Q: What does ωB97X-D3(BJ) give for the gas-phase reaction MoO2Br2 + SiF(OSiH3)3 → MoO(OSi(OSiH3)3)Br2F (second reactant: a molecular model of a fluoride; surface modeled: silica) (remark: the new group bends back onto the metal, which a surface may not allow)?
A: The ΔrS(298 K, 1 bar) is -205.6 J/(mol K) and the ΔZPVE from reactants to products is 5.5 kJ mol⁻¹.

Task: estimate the ωB97X-D3(BJ) result for the gas-phase ligand exchange Pt(CH2CHCH2)2 + SiH2Cl2 → Pt(CH2CHCH2)Cl + SiH2ClCH2CHCH2.
Answer: ΔrS(298 K, 1 bar) 42.0 J/(mol K) and ΔZPVE from reactants to products -1.5 kJ mol⁻¹

Task: estimate the ωB97X-D3(BJ) result for the gas-phase abstraction SiH3N(CH3)2 + Cl → SiH2N(CH3)2 + HCl.
Answer: ΔrS(298 K, 1 bar) 21.9 J/(mol K) and ΔZPVE from reactants to products -7.1 kJ mol⁻¹

Q: What does ωB97X-D3(BJ) give for the gas-phase silylation reaction Ta(CH3)3Cl2 + SiH4 → Ta(SiH3)(CH3)3Cl + HCl?
A: The ΔrS(298 K, 1 bar) is 5.0 J/(mol K) and the ΔZPVE from reactants to products is -2.4 kJ mol⁻¹.

Task: estimate the ωB97X-D3(BJ) result for the gas-phase reaction HfCp2Cl2 + Si(OH)2(OSiH3)2 → Hf(OSi(OH)(OSiH3)2)Cp2Cl + HCl (second reactant: a molecular model of a geminal silanol; surface modeled: silica).
Answer: ΔrS(298 K, 1 bar) -60.4 J/(mol K) and ΔZPVE from reactants to products -8.9 kJ mol⁻¹

Task: estimate the ωB97X-D3(BJ) result for gas-phase ligand exchange between MoO2I2 and AlH3 to form MoH(O)2I and AlH2I.
Answer: ΔrS(298 K, 1 bar) 25.7 J/(mol K) and ΔZPVE from reactants to products 4.4 kJ mol⁻¹

Q: What does ωB97X-D3(BJ) give for the gas-phase reaction between AlCl3 and atomic H yielding AlCl2 and HCl by abstraction?
A: The ΔrS(298 K, 1 bar) is 48.7 J/(mol K) and the ΔZPVE from reactants to products is 12.2 kJ mol⁻¹.

Q: What does ωB97X-D3(BJ) give for the gas-phase protolysis IrCp(CO)2 + CH3OH → Ir(CH3O)(CO)2 + CpH?
A: The ΔrS(298 K, 1 bar) is 21.2 J/(mol K) and the ΔZPVE from reactants to products is -3.1 kJ mol⁻¹.

Task: estimate the ωB97X-D3(BJ) result for the gas-phase oxidative addition Rh(acac)(cod) + NH3 → RhH(acac)(NH2)(cod) (acac: acetylacetonate, cod: 1,5-cyclooctadiene) (remark: a species has a lower, rearranged form).
Answer: ΔrS(298 K, 1 bar) -146.3 J/(mol K) and ΔZPVE from reactants to products 4.6 kJ mol⁻¹

Task: estimate the ωB97X-D3(BJ) result for the gas-phase oxidative addition CuCp + Si2H6 → Cu(SiH3)2Cp (remark: the bond is only partly broken in the product).
Answer: ΔrS(298 K, 1 bar) -136.8 J/(mol K) and ΔZPVE from reactants to products 8.7 kJ mol⁻¹

Task: estimate the ωB97X-D3(BJ) result for the gas-phase reaction HfCp2Cl2 + Si(NH2)4 → Hf(NHSi(NH2)3)CpCl2 + CpH (second reactant: a molecular model of an amino group; surface modeled: silicon nitride) (remark: the new group bends back onto the metal, which a surface may not allow).
Answer: ΔrS(298 K, 1 bar) 6.5 J/(mol K) and ΔZPVE from reactants to products -1.4 kJ mol⁻¹

Task: estimate the ωB97X-D3(BJ) result for the gas-phase reaction Si(CH3)3(OCH3) + cyclo[NHSiH2NHSiH2] → Si(CH3)3(cyclo[NSiH2NHSiH2]) + CH3OH (second reactant: a molecular model of a silazane ring of two Si; surface modeled: silicon nitride) (remark: a structure keeps a stray imaginary mode).
Answer: ΔrS(298 K, 1 bar) 7.0 J/(mol K) and ΔZPVE from reactants to products 0.1 kJ mol⁻¹